Calculated properties

Compound, Space group, Case, Theory, Minimum N-Mo distance [angstrom]
Mo, Im-3m, "W-N pair (W on Mo's site and interstitial N), 108-site supercell, 4.85 Å apart, sharing 1 host neighbour, N beside 6 Mo", r2SCAN, 1.94